First-principles data

formula  symmetry  case  method  remark  result
Co2PtMn  Pmmm  -  PET-OMat-S (machine-learned potential)  not the ground state  lowest zone-center optical phonon frequency (negative if imaginary) 129.7 cm⁻¹
W2Hf5  R-3m  -  optB88-vdW  doubtful: it includes the strain energy of another functional's geometry  formation energy from the elements 0.12 eV atom⁻¹
W2TaB4  Immm  under +1.12% shear between [100] and [010]  r²SCAN  doubtful: the differences between the cells may be largely numerical noise or rounding  reflectance at 589 nm 68.54 %; optical constant n at 589 nm 2.760; extinction coefficient k at 589 nm 4.577; optical constant n at 193 nm 2.175; extinction coefficient k at 193 nm 2.277
C8H9NSe  P-1  biaxially strained by -0.75% in the (001) plane  rVV10  -  cell volume per atom 10.3 Å³ per atom
lanthanum yttrium oxide  Imma  -  B1WC  -  calculated energy band gap 5.09 eV
2H-germanium carbide  -  biaxially strained by -0.75% in the (0001) plane  LDA  -  energy relative to the unstrained structure 2.288 meV atom⁻¹; avg. in-plane stress (+ = tension) -3.956 GPa
Mn2FePt2CoAl2  P-4m2  -  GGA-PBEsol  -  formation energy from the elements -0.46 eV atom⁻¹
MgCoV2  F-43m  -  GGA-PBEsol  -  crystallographic density D_x 5.768 g/cm^3; mean distance to the closest neighbouring atom 2.587 Å; a-axis lattice constant 5.974 Å; V-site bond length averaged over the 8 nearest neighbours 2.587 Å
Ag3Ca3As2Sb  P-62m  -  LAK  doubtful: so small a gap may close between the k-points  calculated energy band gap 0.02 eV
Ta5CN4  R-3m  at 4.5 GPa  r²SCAN  -  a-axis lattice constant 3.115 Å; length of lattice vector c 37.94 Å; crystallographic density D_x 15.20 g/cm^3; mean distance to the closest neighbouring atom 2.178 Å; min. Ta–1NN distance 2.157 Å; longest Ta–neighbour distance in the first coordination sphere 2.270 Å
AlCo3  Pm-3m  spins parallel  GGA-PBEsol  -  a-axis lattice constant 3.527 Å; crystallographic density D_x 7.715 g/cm^3; mean distance to the closest neighbouring atom 2.494 Å
Zn3Cd2STe4  R3m  under +2.25% shear between [1-100] and [11-20]  HSE  -  calculated energy band gap 1.03 eV
Ag9InSn2  P-6m2  -  AM05  -  cell volume per atom 18.6 Å³ per atom
Co7Fe  Fm-3m  +2% (001) biaxial strain, out-of-plane dimension fixed  MEAM (force field)  -  energy relative to the unstrained structure 11.78 meV atom⁻¹; avg. in-plane stress (+ = tension) 8.035 GPa
C5N4  R3c  -  HSE06+D3  doubtful  orientationally averaged effective hole mass (harmonic average) 3.662 mₑ
Ga3Ta5  I4/mcm  +1.6% (110) biaxial strain, out-of-plane dimension fixed  r²SCAN  -  DOS near E_F (about ±0.4 eV) 0.555 states/eV per atom; avg. in-plane stress (+ = tension) 6.749 GPa